hydroxylated rutile SnO2(110), with 4.7 terminal OH and 4.7 bridging OH per nm², after adsorbing 6.2 HF per nm², removal of one surface atom as H2O(g), 1.29 nm² supercell / HSE06//r²SCAN+rVV10 (remark: not checked against measurements; an upper bound; sensitive to the slab's thickness) / minimum removal energy over the sites sampled, any ligands coming from the surface 0.66 eV
XeF2/a-InGaZnO4 with 6.9 surface OH groups per nm², coverage 0.86 per nm², reacted: split into Xe (unbound), F (on Ga and Zn) and F (on Ga), 2 Xe-F bonds opened / r²SCAN+rVV10 (remark: not checked against measurements; one small patch, and a learned potential made the glass; the surface is metastable, as it has a lower form; other products may be lower) / energy of reactive adsorption from the gas phase, negative for exothermic adsorption -1.99 eV
gas-phase reaction BCl3(PMe3) → BCl3 + PMe3 / PBE0-D3(BJ) (remark: this method missed its lab check) / bond dissociation energy at 298 K (as an enthalpy) 135.8 kJ mol⁻¹ / ΔS of reaction at T = 298 K and p = 1 bar 165 J/(mol K)
atomic H adsorbed on hydroxylated bixbyite In2O3(111), with 3.4 bridging OH per nm², coverage 0.56 per nm² / RPBE-D3//r²SCAN+rVV10 (remark: not checked against measurements; a self-trapped state could be lower; the gap nearly closes, so it's sensitive to the cell and method) / energy of adsorption, negative when adsorption is favorable -2.95 eV / adsorption energy E_ads, with ½ E(H2) as the adsorbate reference -0.66 eV
a-InGaZnO (In:Ga:Zn = 4:1:1), Ga atom (with a share of the trapped electrons; neighbours O at 1.85, 1.87 and 1.90 Å; nearest metal In at 2.79 Å; 1.66 Å from the defect) at an O vacancy holding one H (charge -1; as H on metal; the missing O was bonded to 4 In; nearest metals Ga at 1.7 Å, In at 1.7 Å, In at 1.8 Å, In at 3.2 Å and Zn at 3.6 Å) / r²SCAN (remark: a learned potential made the glass; it may ionize in a larger cell; metals trap two of the electrons, and in HSE06 such forms are almost never as stable as charge +1) / ns(defect) − ns(no defect) within the same atom's sphere 0.08
rs-GaN with 25 cation% Zn and 25 cation% Hf, stress-free, Ga24Zn12Hf12N48 SQS supercell, one configuration / r²SCAN+rVV10 / V per cation 20.57 Å³
clean Ir(111), surface Ir atom (bonded to 9 Ir, and to Ge of the adsorbate; 0.1 Å above the adsorbate-free surface's top heavy atom) beside reacted GeCl4 (split into Cl3Ge (on Ir) and Cl (on Ir)), surface coverage 0.98 nm⁻² / r²SCAN on r²SCAN+rVV10 geometries (remark: other products may be lower) / Bader atomic charge q(Ir) in the electronic ground state -0.24 e / Bader charge of Ir with the core hole (hole charge included) -0.38 e
θ-tantalum(III) nitride, r2SCAN lattice parameters and atomic positions / r²SCAN with spin–orbit coupling (remark: its Fermi surface is small, so slight doping could change this greatly) / mean Fermi velocity vF 4.28 ×10⁵ m/s
bond scission in MoO2Cl* yielding MoO2* + Cl* on hexagonal MoSi2(10-11) terminated by Si atoms / r²SCAN+rVV10//rev-vdW-DF2 (remark: the same calculation in rev-vdW-DF2 missed its lab check) / activation barrier relative to the adsorbed reactant 0.66 eV
reaction of adsorbed MoH with adsorbed H to give adsorbed Mo and adsorbed H2 on the Si-terminated (110) surface of Mo3Si / rev-vdW-DF2 (remark: this method puts whole depositions too far uphill) / reaction energy E_rxn, non-interacting separate adsorbates 0.11 eV
N3≡Ga• dangling bond near the SiO2/GaN polar-face interfaces, 0.7 Å into the GaN from interface 1, the Ga face, (0001), of GaN against SiO2, total charge +1, reaction: Ga-H + H on an anion → bare Ga + H2 / r²SCAN (remark: one path at one site in one model; the end is hardly a minimum; not checked against measurements) / EFS relative to isolated DB⁰ + H2(g) + h⁺ at the GaN VBM -2.38 eV
amorphous In-Ga-Zn oxide (In:Ga:Zn = 1:3:6), Zn atom (neighbours O at 2.03, 2.04, 2.04 and 2.27 Å; nearest metal Zn at 2.89 Å; 2.03 Å from the defect) at an O vacancy (charge +1; the missing O was bonded to 1 Ga and 3 Zn; nearest metals Zn at 1.7 Å, Zn at 2.0 Å, Zn at 2.6 Å, Ga at 2.7 Å and Ga at 3.4 Å) / HSE06 on r²SCAN geometries (remark: not checked against measurements; a learned potential made the glass; the isotropic part lacks core polarization; this form is never the stable one in HSE06) / ⁶⁷Zn isotropic hf coupling 131 MHz / smallest-magnitude principal value of the ⁶⁷Zn hyperfine tensor 125 MHz / ⁶⁷Zn HFC tensor principal value of intermediate magnitude 127 MHz / zinc-67 principal hyperfine parameter A of largest magnitude 142 MHz